[LDA] (10-10) Y3PtAu2In3 surface (P-62m), 6.6 Å thick layer: work function = 3.55 eV
[vdW-DF] (10-11) Ba4Zn2In surface (R-3m), 4.9 Å thick layer: work function = 0.34 eV